the reaction SiFI2* → SiI2* + F* on Co/Si-terminated CoSi2(110) by harmonic transition-state theory on optB88-vdW//rev-vdW-DF2 (remark: the same calculation in rev-vdW-DF2 missed its lab check on barriers; an adsorbate has partly split) => log10 of the backward rate constant in site⁻¹ s⁻¹ at 300 °C and unit coverages 7.6
reaction Al(CH3CH(CH2)CH3)2(Cp)* → Al(CH3CH(CH2)CH3)2* + (Cp)* on Al/Cu-terminated η2-CuAl(001) (axes b < c < a) by harmonic transition-state theory on r²SCAN+rVV10//rev-vdW-DF2 (remark: the same calculation in rev-vdW-DF2 missed its lab check on barriers) => log10 of the backward rate constant in site⁻¹ s⁻¹ at 300 °C and unit coverages 7.0, log10 of the fraction of gas-phase collisions with the surface that lead to reaction at 300 °C 0.0
dissociation of adsorbed SiHI3 into adsorbed SiI3 and adsorbed H on the Si-terminated (021) surface of C49-TiSi2 (indexed with a < c < b) by harmonic transition-state theory on rev-vdW-DF2 (remark: this method missed its lab check on barriers; the surface itself rearranges; an adsorbate has partly split) => log10 of the backward rate constant in site⁻¹ s⁻¹ at 300 °C and unit coverages 0.7
the reaction Si3H8* → SiH3SiHSiH3* + H* on Ni/Si-terminated NiSi(111) precovered with 1.9 dmap per nm², 1.54 nm² cell, dmap: 1-dimethylamino-2-propoxide by harmonic transition-state theory on RPBE//rev-vdW-DF2 (remark: the layer rearranges into a lower form than its reference; the layer has a lower arrangement that the search missed) => log10 of the backward rate constant in site⁻¹ s⁻¹ at 300 °C and unit coverages 2.0
the reaction H2* → 2 H* on Si-terminated tetragonal WSi2(112) precovered with 8.0 Cl per nm², 1.24 nm² cell by harmonic transition-state theory on rev-vdW-DF2 (remark: this method missed its lab check on clean surfaces' barriers; the surface itself rearranges; the layer rearranges into a lower form than its reference; the layer has a lower arrangement that the search missed; may include a further rebuilding of the surface; the products may have a lower form, or attract; the saddle is mainly another motion than the bond's breaking) => log10 of the backward rate constant in site⁻¹ s⁻¹ at 300 °C and unit coverages 10.6
reaction H2* + O* → OH* + H* on Si-terminated Mo3Si(110) precovered with 14.8 O per nm², simulation cell of 1.35 nm² in the surface plane by harmonic transition-state theory on RPBE//rev-vdW-DF2 (remark: the surface itself rearranges; the layer rearranges into a higher form than its reference, and a lower one may exist; the layer has a lower arrangement that the search missed; may be too fast, as any rise to the separated fragments isn't counted) => log10 of the backward rate constant in site⁻¹ s⁻¹ at 300 °C and unit coverages -12.0
reaction TaHCp2* → TaCp2* + H* on N-terminated ε-TaN(10-11) by harmonic transition-state theory on rev-vdW-DF2 (remark: this method missed its lab check on barriers) => log10 of the backward rate constant in site⁻¹ s⁻¹ at 300 °C and unit coverages 6.2
reaction Al(CH3CH(CH2)CH3)2(iPr-amd)* → Al(CH3CH(CH2)CH3)(iPr-amd)* + CH3CH(CH2)CH3* on Al-terminated Ni2Al3(10-11), iPr-amd: N,N'-diisopropylacetamidinate by harmonic transition-state theory on RPBE//rev-vdW-DF2 => log10 of the backward rate constant in site⁻¹ s⁻¹ at 300 °C and unit coverages -6.5, log10 of the fraction of gas-phase collisions with the surface that lead to reaction at 300 °C -24.3
cyclo[CH(SiI2)CHCHCHCH]* -> cyclo[CH(SiI)CHCHCHCH]* + I* on Si-terminated Mo5Si3(110) by harmonic transition-state theory on RPBE//rev-vdW-DF2 (remark: a bond is so stretched that an adsorbate may be little more than its pieces; only an estimate, as no saddle converged) => log10 of the backward rate constant in site⁻¹ s⁻¹ at 300 °C and unit coverages 8.3
elementary step Ti(CH3CH(CH2)O)* ⟶ Ti* + CH3CH(CH2)O* on Si/Ti-terminated Ti5Si3(0001) by harmonic transition-state theory on RPBE//rev-vdW-DF2 (remark: the program warned about an electronic state; the barrier may be too low, as DFT didn't follow the whole path) => log10 of the backward rate constant in site⁻¹ s⁻¹ at 300 °C and unit coverages 6.6
reaction Al(CH3)* → Al* + CH3* on Al-terminated Al3Ti(110) precovered with 10.7 C per nm², simulation cell of 1.4 nm² in the surface plane by harmonic transition-state theory on rev-vdW-DF2 (remark: this method missed its lab check on clean surfaces' barriers; the surface itself rearranges; the layer rearranges into a lower form than its reference; the layer has a lower arrangement that the search missed; the saddle has no imaginary mode on a rigid slab; may include a further rebuilding of the surface) => log10 of the backward rate constant in site⁻¹ s⁻¹ at 300 °C and unit coverages 5.1
H2* → 2H* step on Rh(111) precovered with hexafluoroacetylacetonate (hfac) at 1.9 per nm², 1.57 nm² cell, hfac: hexafluoroacetylacetonate by harmonic transition-state theory on r²SCAN+rVV10//rev-vdW-DF2 (remark: the same calculation in rev-vdW-DF2 missed its lab check on clean surfaces' barriers; the slab's lower magnetic state isn't used) => log10 of the backward rate constant in site⁻¹ s⁻¹ at 300 °C and unit coverages 9.3, base-10 logarithm of the reaction probability per incident gas molecule at 300 °C, if not blocked by the layer 0.0
reaction SiCl3* → SiCl2* + Cl* on Ni-terminated δ-Ni2Si(100) (axes b < a < c) precovered with 13.4 Si per nm², simulation cell of 1.05 nm² in the surface plane by harmonic transition-state theory on RPBE//rev-vdW-DF2 (remark: the surface itself rearranges; the layer rearranges into a higher form than its reference, and a lower one may exist; the barrier may be too high, as the path starts above the reactants' lowest state; the saddle has no imaginary mode on a rigid slab) => log10 of the backward rate constant in site⁻¹ s⁻¹ at 300 °C and unit coverages 1.2
the reaction O3* → O2* + O* on Ir(111) precovered with 2.9 PF3 per nm², 1.03 nm² cell by harmonic transition-state theory on rev-vdW-DF2 (remark: this method missed its lab check on clean surfaces' barriers; no saddle, as the path falls straight to the products) => log10 of the backward rate constant in site⁻¹ s⁻¹ at 300 °C and unit coverages -4.7, base-10 logarithm of the reaction probability per incident gas molecule at 300 °C, if not blocked by the layer 0.0
HCOOH(ads) → CHOH(ads) + O(ads) on Me-amd-precovered (2.4 nm⁻²) Ru(10-15), 1.69 nm² cell, Me-amd: N,N'-dimethylacetamidinate by harmonic transition-state theory on RPBE//rev-vdW-DF2 => log10 of the backward rate constant in site⁻¹ s⁻¹ at 300 °C and unit coverages 4.4
the reaction Ti(N(CH3)2)3(NH3)(Cp)* → Ti(N(CH3)2)3(Cp)* + NH3* on N/Ti-terminated TiN(100) by harmonic transition-state theory on r²SCAN+rVV10//rev-vdW-DF2 (remark: the same calculation in rev-vdW-DF2 missed its lab check on barriers; only an estimate, as no saddle converged) => log10 of the backward rate constant in site⁻¹ s⁻¹ at 300 °C and unit coverages 6.8
reaction Si3H8* → SiH3SiH2* + SiH3* on Si-terminated TaSi2(10-12) precovered with 7.9 CH3 per nm², simulation cell of 1.53 nm² in the surface plane by harmonic transition-state theory on rev-vdW-DF2 (remark: this method missed its lab check on clean surfaces' barriers; the surface itself rearranges; the layer rearranges into a higher form than its reference, and a lower one may exist; an adsorbed state may be short-lived; the layer has a lower arrangement that the search missed; counts from the reactant's rearranged layer; the top may be too high, as its layer is in a higher form than the reactant's; further bonds break past the saddle) => log10 of the backward rate constant in site⁻¹ s⁻¹ at 300 °C and unit coverages -4.7
Si3H8* → SiH3SiH2SiH2* + H* step on CsCl-type RuSi(110) with Ru/Si termination and a PF3 precoverage of 3.1 nm⁻², simulation cell of 0.97 nm² in the surface plane by harmonic transition-state theory on RPBE//rev-vdW-DF2 (remark: an adsorbate has partly split) => log10 of the backward rate constant in site⁻¹ s⁻¹ at 300 °C and unit coverages 10.5
reaction SiH2I2* → SiH2I* + I* on Si-terminated IrSi(011) (axes b < a < c) precovered with 4.4 PF3 per nm², simulation cell of 1.57 nm² in the surface plane by harmonic transition-state theory on r²SCAN+rVV10//rev-vdW-DF2 (remark: the same calculation in rev-vdW-DF2 missed its lab check on clean surfaces' barriers; an adsorbed state may be short-lived) => log10 of the backward rate constant in site⁻¹ s⁻¹ at 300 °C and unit coverages -2.4
Si3H8* → SiH3SiHSiH3* + H* on Co/Si-terminated CoSi(100) with 1.9 EtCp/nm² preadsorbed, simulation cell of 1.56 nm² in the surface plane by harmonic transition-state theory on RPBE//rev-vdW-DF2 (remark: the barrier may be too high, as the path starts above the reactants' lowest state) => log10 of the backward rate constant in site⁻¹ s⁻¹ at 300 °C and unit coverages 4.9, base-10 logarithm of the reaction probability per incident gas molecule at 300 °C, if not blocked by the layer -0.7
reaction Rh(C2H4)2* → Rh(C2H4)* + C2H4* on Al/Rh-terminated RhAl(110) precovered with 4.0 Al(CH3) per nm², simulation cell of 1.01 nm² in the surface plane by harmonic transition-state theory on RPBE//rev-vdW-DF2 (remark: the layer rearranges into a lower form than its reference) => log10 of the backward rate constant in site⁻¹ s⁻¹ at 300 °C and unit coverages 3.2
decomposition of surface-bound Si2Cl6 to surface-bound SiCl2SiCl3 and Cl on Si-terminated ZrSi2(021) (c < a < b) by harmonic transition-state theory on r²SCAN+rVV10//rev-vdW-DF2 (remark: the same calculation in rev-vdW-DF2 missed its lab check on barriers; DFT didn't follow the whole path) => log10 of the backward rate constant in site⁻¹ s⁻¹ at 300 °C and unit coverages -5.1, log10 of the fraction of gas-phase collisions with the surface that lead to reaction at 300 °C -2.9
reaction Mo(PhMe)2* → Mo(PhMe)* + PhMe* on Mo(110) by harmonic transition-state theory on optB88-vdW//rev-vdW-DF2 (remark: the same calculation in rev-vdW-DF2 missed its lab check on barriers; an adsorbate's ring lies on the surface, and has nearly left its metal; the path may rise further; only an estimate, as no saddle converged) => log10 of the backward rate constant in site⁻¹ s⁻¹ at 300 °C and unit coverages -25.7
SiH3Cl* → SiH3* + Cl* on the Si-terminated tetragonal MoSi2(112) surface with 2.4 (CH3)3CN/nm² preadsorbed, simulation cell of 1.65 nm² in the surface plane by harmonic transition-state theory on RPBE//rev-vdW-DF2 (remark: the barrier may be too low, as DFT didn't follow the whole path) => log10 of the backward rate constant in site⁻¹ s⁻¹ at 300 °C and unit coverages -1.0, base-10 logarithm of the reaction probability per incident gas molecule at 300 °C, if not blocked by the layer -18.3